Computed values

compound, space group, functional, g(EF) [per eV per atom]
Hf4CAs2N, P-3m1, r2SCAN, 0.32
FNiSb, "Pmmn, orthorhombic", r2SCAN, 0.39
Mn2O2Se, "I4/mmm, tetragonal", r2SCAN, 0.23
AlCuTi6, "P-6m2, hexagonal", r2SCAN, 0.73
Ir2NiZn4, "I4/mmm, tetragonal", r2SCAN, 0.17
AgNiPd2Sc4, "R-3m, rhombohedral", r2SCAN, 0.66
Rb3U3SnSe8, R-3m, r²SCAN+rVV10, 0.29
AlFeNiTa, "F-43m, cubic", r2SCAN, 0.20